Computed values

- otherwise hydrogen-covered (110) surface of silicon, reaction SiCl3* + H* → SiCl2* + HCl(g) (elimination from an adsorbed fragment; the group's Cl leaves with the other site's H, and its Si atom bonds to that site) at two bonded surface atoms (Si-SiCl3 and Si-H), 1.25 nm² cell: HSE06-D3(BJ)//r2SCAN+rVV10 with a CCSD(T) cluster correction (remark: not checked against measurements) activation barrier 3.37 eV, reverse barrier (from the adsorbed products) 0.95 eV